Computed values

| crystal | space group | functional | result |
|---|---|---|---|
| RhTa | P4/nmm | PBEsol+DMFT | largest lasting moment of a d shell in the paramagnet 0.067 μB; largest instantaneous moment of a d shell 1.244 μB; mass enhancement of the quasiparticles 1.070 |
| Heusler Fe2MnSi | - | PBEsol+DMFT | largest lasting moment of a d shell in the paramagnet 2.672 μB; largest instantaneous moment of a d shell 3.015 μB |